Computed values

formula; space group; functional; remark; average electron effective mass [mₑ]
Ba2CaSrTaNbO9; P3m1; GGA-PBEsol; doubtful; 0.75
Mg2PbS3; P-3m1; GGA-PBEsol; -; 0.37